Computed values

Formula & Space group & Method & Remark & Energy of mixing from NbTe3 and NbSe3 in the P21/m structure [meV/atom] \\
\hline
NbTe$_2$Se & Pm, no. 6 & HSE06+D3(BJ) & doubtful: it includes the strain energy of another functional's geometry & 37.98 \\